[r2SCAN meta-GGA] monoclinic Li5IrO5 (No. 12): maximum sphere-projected spin moment = 0.85 μ_B